First-principles data

Crystal, Space group, System, Theory, Longest Se bond length in the first coordination shell [Å], out-of-plane strain normal to (100) [%]
Sn2S3Se, Cm, -1.5% biaxial strain in the (100) plane, PBE+D3(BJ), 2.682, 1.368